Computed values

When the H-decorated V_O near the interface between the (001) face of monoclinic HfO₂ and amorphous SiO₂ (0.6 Å into the amorphous SiO2 from interface 1) is calculated with r2SCAN (remark: one site in one model; the passivant doesn't stay bonded at the defect; a nearby site is lower; a lower state of another sort isn't counted; includes a wider rearrangement of the stack; not checked against measurements), the binding energy (positive if bound) relative to interstitial H 3.2 Å into the amorphous SiO2 (Fermi level at the VBM of monoclinic HfO2) is -1.22 eV.